{"formula": "AlAs2In2N", "sg": "No. 44", "case": "+3.6% shear strain between [001] and [010]", "xc": "DFT (PBEsol)", "density of states within about 0.2 eV of the Fermi level [states/eV per atom]": 0.094, "energy relative to the unstrained cell [meV/atom]": 3.255, "shear stress [GPa]": 1.369}
{"formula": "Th2Zn", "sg": "No. 140", "xc": "r2SCAN+SOC", "density of states within about 0.2 eV of the Fermi level [states/eV per atom]": 0.966}
{"formula": "ZrPtSi2", "sg": "Pmma", "xc": "revPBE", "density of states within about 0.2 eV of the Fermi level [states/eV per atom]": 0.525}
{"formula": "Si4TaTi3", "sg": "No. 47", "case": "+4.5% biaxial strain in the (001) plane", "xc": "LAK", "density of states within about 0.2 eV of the Fermi level [states/eV per atom]": 0.529}
{"formula": "FeRu", "sg": "No. 123", "xc": "DFT (PBE)", "remark": "doubtful", "density of states within about 0.2 eV of the Fermi level [states/eV per atom]": 1.427, "mean Fermi velocity [10⁵ m/s]": 4.261}
{"formula": "CO2Ti2", "sg": "No. 139", "case": "at 6 GPa", "xc": "DFT-LDA", "remark": "doubtful", "density of states within about 0.2 eV of the Fermi level [states/eV per atom]": 0.144}
{"formula": "AuIn4", "sg": "C2/m", "case": "+2% biaxial strain in the (100) plane", "xc": "DFT (PBE)", "density of states within about 0.2 eV of the Fermi level [states/eV per atom]": 0.417}
{"formula": "NbO6Sr2Ti", "sg": "No. 123", "xc": "PW91", "density of states within about 0.2 eV of the Fermi level [states/eV per atom]": 0.206}
{"formula": "Co3FePt4", "sg": "No. 115", "case": "+1.5% biaxial strain in the (001) plane", "xc": "DFT (PBEsol)", "density of states within about 0.2 eV of the Fermi level [states/eV per atom]": 1.145, "spin polarisation near the Fermi level [%]": -47.52, "largest spin moment on one atom [μB]": 2.769, "energy relative to the unstrained cell [meV/atom]": 5.797, "mean in-plane stress, positive in tension [GPa]": 4.413}
{"formula": "Bi2CoIn2Ni", "sg": "No. 160", "case": "+1.5% uniaxial strain along [0001]", "xc": "DFT (PBE)", "density of states within about 0.2 eV of the Fermi level [states/eV per atom]": 0.784}
{"formula": "Fe6GeZn", "sg": "No. 10", "xc": "WC", "density of states within about 0.2 eV of the Fermi level [states/eV per atom]": 0.683, "spin polarisation near the Fermi level [%]": -7.13, "largest spin moment on one atom [μB]": 2.488}
{"formula": "Ge4HfNb", "sg": "No. 22", "case": "+1.5% biaxial strain in the (001) plane", "xc": "PBE+rVV10L", "density of states within about 0.2 eV of the Fermi level [states/eV per atom]": 0.327}
{"formula": "Ag2AuCu3Sn2", "sg": "No. 6", "case": "+0.5% biaxial strain in the (001) plane", "xc": "DFT-LDA", "density of states within about 0.2 eV of the Fermi level [states/eV per atom]": 0.270, "energy relative to the unstrained cell [meV/atom]": 0.375, "mean in-plane stress, positive in tension [GPa]": 0.758}
{"formula": "MgNa", "sg": "No. 59", "xc": "PW91", "density of states within about 0.2 eV of the Fermi level [states/eV per atom]": 0.451}
{"formula": "B2 CoSi", "xc": "DFT-LDA", "density of states within about 0.2 eV of the Fermi level [states/eV per atom]": 0.878, "mean Fermi velocity [10⁵ m/s]": 2.483, "spin polarisation near the Fermi level [%]": -52.91, "largest spin moment on one atom [μB]": 0.462}
{"formula": "HfSe4Sn", "case": "two-dimensional (2D) nanosheet", "xc": "DFT-LDA", "density of states within about 0.2 eV of the Fermi level [states/eV per atom]": 0.195}